At the SevenNet-0 (machine-learned potential) level, MgInAlO4 (R3m) (+2% uniaxial strain along [1-100]) shows an elastic strain energy of 2.131 meV atom⁻¹ and a uniaxial stress (tension positive) of 2.989 GPa.
At the MACE-MPA-0 (machine-learned potential) level, MnFe2Co4Ni5 (Pmmm) (+3.6% uniaxial strain along [001], other dimensions held) shows an elastic strain energy of 11.08 meV atom⁻¹ and a uniaxial stress (tension positive) of 8.597 GPa.
According to rVV10, MoSeTe (P-6m2) (-1.5% biaxial strain in the (0001) plane) has an elastic strain energy of 5.518 meV atom⁻¹ and a mean in-plane normal stress in the tension-positive convention of -2.565 GPa.
At the EAM (force field) level, D0a Cu₃Al (-3% biaxial strain in the (001) plane, other dimensions held) (remark: doubtful: it relaxed to a cell whose proportions differ from the given one's by over 8%) shows an elastic strain energy of 35.70 meV atom⁻¹ and a mean in-plane normal stress in the tension-positive convention of -17.30 GPa.
According to PBEsol, cubic Li₂Zn₃Te₄ (P4̄3m, no. 215) (+0.8% biaxial strain in the (111) plane) has an elastic strain energy of 0.702 meV atom⁻¹ and a mean in-plane normal stress in the tension-positive convention of 0.569 GPa.
At the rigid-ion Morse (force field) level, rutile-type ZrO₂ (+0.5% biaxial strain in the (001) plane) shows an elastic strain energy of 0.882 meV atom⁻¹ and a mean in-plane normal stress in the tension-positive convention of 2.198 GPa.
At the EAM (force field) level, MoSi2-type Au₂Al (-2% uniaxial strain along [001]) shows an elastic strain energy of 0.974 meV atom⁻¹ and a uniaxial stress (tension positive) of -1.004 GPa.
According to PBEsol, stannite Cu₂ZnGeSe₄ (+2% biaxial strain in the (001) plane) has an elastic strain energy of 3.852 meV atom⁻¹ and a mean in-plane normal stress in the tension-positive convention of 1.437 GPa.
At the rigid-ion Morse (force field) level, GeSi2O6 (C2) (+1.5% uniaxial strain along [010]) shows an elastic strain energy of 0.594 meV atom⁻¹ and a uniaxial stress (tension positive) of 0.923 GPa.
At the PET-OMat-S (machine-learned potential) level, trigonal Al₂NP (P3m1, no. 156) (+2.4% biaxial strain in the (0001) plane, other dimensions held) shows an elastic strain energy of 12.75 meV atom⁻¹ and a mean in-plane normal stress in the tension-positive convention of 5.239 GPa.
According to PET-MAD-S 1.6 (machine-learned potential), monoclinic In₄Sb₃I₃ (P2/m, no. 10) (-1.5% biaxial strain in the (001) plane) has an elastic strain energy of 2.385 meV atom⁻¹ and a mean in-plane normal stress in the tension-positive convention of -0.744 GPa.
At the PBEsol level, orthorhombic Zn₄S₂SeTe (Pmm2, no. 25) (-3% biaxial strain in the (010) plane, other dimensions held) shows an elastic strain energy of 21.48 meV atom⁻¹ and a mean in-plane normal stress in the tension-positive convention of -5.282 GPa.
At the SevenNet-0 (machine-learned potential) level, monoclinic InGaAl₂O₆ (Cm, no. 8) (-1% uniaxial strain along [100]) shows an elastic strain energy of 0.291 meV atom⁻¹ and a uniaxial stress (tension positive) of -0.836 GPa.
At the MACE-MPA-0 (machine-learned potential) level, a sheet of CdMnCl4 (+3.6% biaxial strain in its plane) shows an elastic strain energy of 13.86 meV atom⁻¹ and a mean normal membrane stress (tension positive) of 1.333 N/m.
According to PET-OMAD-S (machine-learned potential), ScInAlN3 (Cm) (-2.4% biaxial strain in the (001) plane) has an elastic strain energy of 12.01 meV atom⁻¹ and a mean in-plane normal stress in the tension-positive convention of -6.383 GPa.
According to MACE-MPA-0 (machine-learned potential), trigonal Ga₂AlP₃ (P3m1, no. 156) (+1% biaxial strain in the (11-20) plane, other dimensions held) has an elastic strain energy of 2.579 meV atom⁻¹ and a mean in-plane normal stress in the tension-positive convention of 1.946 GPa.